* amorphous InGaZnO4 of low density (5.24 g/cm³), In atom (neighbours O at 2.10, 2.21, 2.27, 2.27, 2.27 and 2.43 Å; H at 2.31 Å; nearest metal Zn at 3.01 Å; 2.31 Å from the defect) at an O vacancy with one H 4.1 Å away (charge 0; as H on metal; the missing O was bonded to 2 In and 1 Zn; the metals nearest to the vacant site are In at 1.8 Å, In at 1.9 Å, Zn at 2.2 Å, Zn at 2.5 Å and In at 3.5 Å): r²SCAN (remark: not checked against measurements; a learned potential made the glass; this method's Ga and In couplings were 30 to 70% too small in two measured radicals; the isotropic part lacks core polarization; this form is never the stable one in HSE06) a_iso(¹¹⁵In) 173 MHz, principal hyperfine parameter A_ii of ¹¹⁵In (smallest in magnitude) 170 MHz, second-strongest principal hyperfine coupling to the indium-115 nucleus 170 MHz, principal value of A(¹¹⁵In) with the largest magnitude 179 MHz
* amorphous In-Ga-Zn-O (In:Ga:Zn = 2:3:1), In atom (neighbours O at 2.09, 2.10, 2.10 and 2.25 Å; nearest metal Ga at 3.21 Å; 2.03 Å from the defect) with the most spin in its sphere at an O vacancy with one H 3.3 Å away (charge 0; as H on metal; the missing O was bonded to 2 In, 1 Ga and 1 Zn; the metals nearest to the vacant site are In at 1.9 Å, In at 2.0 Å, In at 2.6 Å, In at 2.8 Å and Ga at 3.4 Å): HSE06 on r2SCAN geometries (remark: not checked against measurements; a learned potential made the glass; this method's Ga and In couplings were 30 to 70% too small in two measured radicals; the isotropic part lacks core polarization; this form is never the stable one in HSE06) a_iso(¹¹⁵In) 2063 MHz, principal hyperfine parameter A_ii of ¹¹⁵In (smallest in magnitude) 2012 MHz, second-strongest principal hyperfine coupling to the indium-115 nucleus 2016 MHz, principal value of A(¹¹⁵In) with the largest magnitude 2163 MHz
* amorphous In-Ga-Zn oxide (In:Ga:Zn = 10:1:1), In atom (neighbours O at 2.03, 2.07, 2.10 and 2.15 Å; nearest metal In at 3.21 Å; 2.39 Å from the defect) at an O vacancy holding one H (charge 0; as H on metal; the missing O was bonded to 2 In and 1 Ga; nearest metals In at 2.1 Å, Ga at 2.2 Å, In at 2.4 Å, Zn at 3.8 Å and In at 3.9 Å): LAK on r2SCAN geometries (remark: not checked against measurements; a learned potential made the glass; it may ionize in a larger cell; the isotropic part lacks core polarization; this form is never the stable one in HSE06) a_iso(¹¹⁵In) 145 MHz, principal hyperfine parameter A_ii of ¹¹⁵In (smallest in magnitude) 127 MHz, second-strongest principal hyperfine coupling to the indium-115 nucleus 130 MHz, principal value of A(¹¹⁵In) with the largest magnitude 178 MHz